Computed values

[PBE0-D3(BJ)] the gas-phase reaction GaMe3 + NH3 → GaMe2(NH2) + CH4 (remark: not checked against measurements): reaction enthalpy at 298 K = -61.7 kJ/mol, reaction entropy at 298 K and 1 bar = -9 J/(mol K)
[ωB97M(2)//PBE0-D3(BJ)] gas-phase reaction BiH2(NH2) → BiH + NH3 (remark: not checked against measurements; spin-orbit coupling is treated only roughly): reaction enthalpy at 298 K = -26.8 kJ/mol